CuInZrS3 [P2_1/m, No. 11]; r2SCAN; elastic modulus c11 49.7 GPa; elastic modulus c12 22.8 GPa; elastic modulus c13 31.5 GPa; elastic modulus c22 108 GPa; elastic modulus c23 22.6 GPa; elastic modulus c33 75.2 GPa
CuSn(SO4)2 [P-1, No. 2]; r2SCAN; elastic modulus c11 160 GPa; elastic modulus c12 54.1 GPa; elastic modulus c13 50.2 GPa; elastic modulus c22 94.8 GPa; elastic modulus c23 42.5 GPa; elastic modulus c33 76.4 GPa
Co(VO)2(PO4)2·4H2O [P-1, No. 2]; r2SCAN+U; elastic modulus c11 163 GPa; elastic modulus c12 54.8 GPa; elastic modulus c13 41.5 GPa; elastic modulus c22 163 GPa; elastic modulus c23 41.4 GPa; elastic modulus c33 127 GPa
SnV4O12 [C2, No. 5]; r2SCAN; elastic modulus c46 0.6 GPa